Calculated properties

| compound | symmetry | system | theory | calculated minimum vertical band gap [eV] | observed |
|---|---|---|---|---|---|
| rock-salt BaS | Fm-3m | +1% uniaxial strain along [001] | HSE06 | 3.313 | unstrained BaS (NaCl type, Fm-3m): smallest direct gap 3.94 eV (single crystal, 2 K, direct gap at X point) |